compound  system  functional  remark  result
bare (010) surface of NiSi (space group Pnma, b < a and b < c)  surface Ni atom (bonded to 4 Si, and to C and Ga of the adsorbate; 0.4 Å above the adsorbate-free surface's top heavy atom) beside intact adsorbed GaEt3, adsorption density 0.89 nm⁻²  PBEsol ΔSCF on r2SCAN+rVV10 geometries  its lab check passed, but had no case like this; the thin slab distorts; the surface is metastable, as it has a lower form; partly dissociated, with a bond stretched by over 18%; its calibration, in a metal, may not carry over; at best metastable, as a reacted form is lower  Ni 2p3/2 XPS peak position on a Fermi-referenced binding-energy scale calibrated with one measured line 853.15 eV
bare (110) face of NiAl  surface Ni atom (bonded to 6 Al and 4 Ni, and to Br of the adsorbate; 0.1 Å below the adsorbate-free surface's top heavy atom; one of 4 alike) beside reacted Br2 (split into 2 × Br (on Al and Ni)), adsorption density 1.08 nm⁻²  r2SCAN ΔSCF on r2SCAN+rVV10 geometries  its lab check passed, but had no case like this; other products may be lower  Ni 2p3/2 XPS peak position on a Fermi-referenced binding-energy scale calibrated with one measured line 852.53 eV; Ni 2p3/2 binding energy shift relative to the substrate peak -0.34 eV; initial-state contribution to the Ni 2p3/2 core-level shift relative to the substrate peak -0.30 eV; final-state contribution to the Ni 2p3/2 core-level shift relative to the substrate peak -0.04 eV